According to r2SCAN, HfNbMnFe (P4mm) has a bulk modulus K of 186 GPa.